Computed values

We ran r²SCAN+rVV10 on ScOI [C2/m, No. 12] and found that its V/N is 22 A^3/atom.